According to HSE06, Cl on Te's site next to a vacancy of Cd in zinc-blende CdTe in F-43m has a transition level above valence band (+1/-1) of 0.32 eV and a transition level below conduction band (+1/-1) of 1.19 eV. At the DD-RSH-CAM level, the Br vacancy (VBr) in BrGaPo in P21/c, no. 14 shows a transition level above valence band (+1/0) of 1.50 eV, a transition level below conduction band (+1/0) of 1.14 eV, a transition level above valence band (0/-1) of 1.54 eV and a transition level below conduction band (0/-1) of 1.10 eV.